Computed values

EtCpH adsorbed on Al-terminated Ni2Al3(10-11), EtCpH: 1-ethylcyclopentadiene by rev-vdW-DF2 -> minimum adsorbate–surface C–Al distance 2.09 Å, max. C-C bond length (adsorbate) 1.56 Å
CH$_{3}$CHCH* on Al/Cu-terminated η2-CuAl(001), Miller indices in the b < c < a setting by rev-vdW-DF2 -> minimum adsorbate–surface C–Al distance 2.04 Å, d(C–H) in the adsorbate 1.10 Å, max. C-C bond length (adsorbate) 1.51 Å
COH adsorbed on Al-terminated NiAl(100) by rev-vdW-DF2 (remark: some starts fell apart, so it may be short-lived) -> minimum adsorbate–surface C–Al distance 2.18 Å, d(C–O) in the adsorbate 1.42 Å, d(O–H) in the adsorbate 0.97 Å